Simulation summary

[HSE06 on r2SCAN geometries] amorphous indium gallium oxide with an atomic In:Ga ratio of 3:1, Ga atom (bonded to 4 O; 3.39 Å from the defect) at an O vacancy (charge +2; the missing O was bonded to 2 In and 1 Ga; nearest metals In at 2.4 Å, In at 2.5 Å, Ga at 3.0 Å, In at 3.2 Å and Ga at 3.4 Å) (remark: such values missed their lab check; a learned potential made the glass): gallium-71 quadrupolar coupling C_Q = -16.0 MHz
[DFT (r2SCAN)] amorphous In-Ga-Zn oxide (In:Ga:Zn = 2:1:1), Ga atom (with a share of the trapped electrons; neighbours O at 1.86, 1.91 and 1.97 Å; nearest metal Ga at 2.63 Å; 1.52 Å from the defect) at an O vacancy (charge 0; the missing O was bonded to 2 Ga and 1 Zn; nearest metals Ga at 1.4 Å, Ga at 1.5 Å, Zn at 2.1 Å, Ga at 2.8 Å and Ga at 3.7 Å) (remark: such values missed their lab check; a learned potential made the glass; the sign means little, as η is near 1): gallium-71 quadrupolar coupling C_Q = 18.3 MHz, EFG asymmetry parameter η = 0.93
[LAK on r2SCAN geometries] amorphous InGaZnO4 of low density (4.75 g/cm³), Ga atom (bonded to 4 O at 1.81 to 1.88 Å) (the higher in coupling of 2 such), defect-free, quenched sample 1 (remark: such values missed their lab check; a learned potential made the glass): gallium-71 quadrupolar coupling C_Q = 17.4 MHz
[LAK on r2SCAN geometries] a-InGaZnO (In:Ga:Zn = 4:2:3), Ga atom (bonded to 4 O and 1 H; to 5 O without the defect; 1.98 Å from the defect) at an O vacancy holding one H (charge +1; as H on metal; the missing O was bonded to 2 In and 2 Ga; nearest metals Ga at 1.8 Å, Ga at 2.1 Å, In at 2.5 Å, In at 2.5 Å and Zn at 3.2 Å) (remark: such values missed their lab check; a learned potential made the glass): gallium-71 quadrupolar coupling C_Q = 22.0 MHz
[HSE06 on r2SCAN geometries] amorphous Ga2O3, Ga atom (bonded to 5 O; 2.67 Å from the defect) at an O vacancy (charge +2; the missing O was bonded to 3 Ga; nearest metals Ga at 2.2 Å, Ga at 2.4 Å, Ga at 2.7 Å, Ga at 3.4 Å and Ga at 3.5 Å) (remark: such values missed their lab check; a learned potential made the glass): gallium-71 quadrupolar coupling C_Q = 19.9 MHz
[HSE06 on r2SCAN geometries] a-InGaZnO (In:Ga:Zn = 3:1:2), Ga atom (bonded to 4 O at 1.80 to 1.91 Å), defect-free, quenched sample 6 (remark: such values missed their lab check; a learned potential made the glass): gallium-71 quadrupolar coupling C_Q = 26.3 MHz
[DFT (r2SCAN)] amorphous gallium zinc oxide with an atomic Ga:Zn ratio of 5:1, Ga atom (bonded to 4 O at 1.79 to 1.83 Å), defect-free, quenched sample 2 (remark: such values missed their lab check; a learned potential made the glass; the sign means little, as η is near 1): gallium-71 quadrupolar coupling C_Q = 14.2 MHz, EFG asymmetry parameter η = 0.95
[LAK on r2SCAN geometries] a-InGaZnO (In:Ga:Zn = 1:3:2), Ga atom (bonded to 4 O at 1.86 to 1.89 Å), defect-free, quenched sample 7 (remark: such values missed their lab check; a learned potential made the glass): gallium-71 quadrupolar coupling C_Q = -11.7 MHz